{"compound": "CaV₂O₆", "space_group": "C2/m", "system": "substitutional Nd impurity at the Ca site", "method": "r2SCAN with HSE06 band edges", "unpaired electron count excluding 4f shells at charge +1": 0.00, "unpaired electron count excluding 4f shells at charge 0": 1}
{"compound": "scheelite-type DyNbO₄", "system": "Dy-on-Nb antisite defect", "method": "r2SCAN with HSE06 band edges", "unpaired electron count excluding 4f shells at charge +4": 0.00, "unpaired electron count excluding 4f shells at charge +3": 1, "unpaired electron count excluding 4f shells at charge +2": 0.00, "unpaired electron count excluding 4f shells at charge -1": 1, "unpaired electron count excluding 4f shells at charge -2": 0.00}
{"compound": "K2UO4", "space_group": "I4/mmm", "system": "Sm on U's site", "method": "r2SCAN with HSE06 band edges", "unpaired electron count excluding 4f shells at charge 0": 1, "unpaired electron count excluding 4f shells at charge -1": 0.00, "unpaired electron count excluding 4f shells at charge -2": 1, "unpaired electron count excluding 4f shells at charge -3": 0.00}
{"compound": "Dy₂O₃", "space_group": "P3̄m1", "system": "substitutional Mg impurity at the Dy site", "method": "r2SCAN with HSE06 band edges", "remark": "further charges may be stable", "unpaired electron count excluding 4f shells at charge +1": 0.00, "unpaired electron count excluding 4f shells at charge 0": 1, "unpaired electron count excluding 4f shells at charge -1": 0.00}
{"compound": "Sr₂ZnBiP", "space_group": "P2₁/m", "system": "substitutional Dy impurity at the Sr site, 2e site (0.23, 0.25, 0.97)", "method": "r2SCAN+rVV10 with HSE06 band edges", "unpaired electron count excluding 4f shells at charge +1": 0.00, "unpaired electron count excluding 4f shells at charge 0": 1}